DFT results

Within PBEsol, In6AlP4As3 in R3m (uniaxial strain ∥ [0001]: +1%, transverse dimensions constant) is found to have a mean distance to the nearest neighbour of 2.540 Å, a shortest distance from Al to its first shell of neighbours of 2.373 Å and a longest distance from Al to its first shell of neighbours of 2.501 Å. fluorite-type NiSi2 (uniaxial strain ∥ [001]: -2.4%, transverse dimensions constant) was studied in LDA, where its mean distance to the nearest neighbour equals 2.304 Å, its shortest distance from Ni to its first shell of neighbours equals 2.304 Å and its longest distance from Ni to its first shell of neighbours equals 2.304 Å. In2CuO4 in I4/mmm (on the lattice of Y2CuO4) was studied in PBEsol, where its mean distance to the nearest neighbour equals 2.082 Å and its mean distance from the In site to its 4 nearest neighbours equals 2.208 Å. Ru4Ge3Si in R3 ((0001) in-plane biaxial strain of -1.5%, no out-of-plane cell relaxation) was studied in PBE, where its mean distance to the nearest neighbour equals 2.438 Å, its shortest distance from Si to its first shell of neighbours equals 2.425 Å and its longest distance from Si to its first shell of neighbours equals 2.440 Å. ZrTiSiGe in Pm (uniaxial strain ∥ [010]: +1.6%, transverse dimensions constant) was studied in PBEsol, where its mean distance to the nearest neighbour equals 2.577 Å, its shortest distance from Ti to its first shell of neighbours equals 2.581 Å and its longest distance from Ti to its first shell of neighbours equals 2.902 Å. fluorite-type CoSi2 ((001) in-plane biaxial strain of -3%, no out-of-plane cell relaxation) was studied in r²SCAN, where its mean distance to the nearest neighbour equals 2.255 Å, its shortest distance from Co to its first shell of neighbours equals 2.255 Å and its longest distance from Co to its first shell of neighbours equals 2.255 Å. Within PBE, RbTlSnF6 in P3m1 (keeping the CsTlSnF6 lattice) is found to have a mean distance to the nearest neighbour of 2.193 Å and a mean distance from the Rb site to its 9 nearest neighbours of 3.239 Å. rock-salt CsI ((111) in-plane biaxial strain of +3%, no out-of-plane cell relaxation) was studied in PBEsol, where its mean distance to the nearest neighbour equals 3.893 Å, its shortest distance from Cs to its first shell of neighbours equals 3.893 Å and its longest distance from Cs to its first shell of neighbours equals 3.893 Å. Within r²SCAN, rock-salt ScS ((001) in-plane biaxial strain of +2%, no out-of-plane cell relaxation) is found to have a mean distance to the nearest neighbour of 2.609 Å, a shortest distance from S to its first shell of neighbours of 2.609 Å and a longest distance from S to its first shell of neighbours of 2.661 Å. Within PBE, Ti4AlGeC2 in P-6m2 ((0001) in-plane biaxial strain of +2.4%, no out-of-plane cell relaxation) is found to have a mean distance to the nearest neighbour of 2.323 Å, a shortest distance from Ge to its first shell of neighbours of 2.797 Å and a longest distance from Ge to its first shell of neighbours of 3.152 Å. Within PBE, In2Te3 in Imm2 (uniaxial strain ∥ [001]: +3%, transverse dimensions constant) is found to have a mean distance to the nearest neighbour of 2.812 Å, a shortest distance from Te to its first shell of neighbours of 2.769 Å and a longest distance from Te to its first shell of neighbours of 2.901 Å. Within PBEsol, In2Ga4ScAlSe12 in P1 ((010) in-plane biaxial strain of +1.5%, no out-of-plane cell relaxation) is found to have a mean distance to the nearest neighbour of 2.517 Å, a shortest distance from Ga to its first shell of neighbours of 2.442 Å and a longest distance from Ga to its first shell of neighbours of 2.758 Å.